Computed values

monoclinic Ta2Mn2NbNi in C2/m | PET-OMat-S (machine-learned potential) | ΔE_mix vs. R-3m Ta2Nb3Ni and R-3m Ta2Mn3Ni 23.05 meV per atom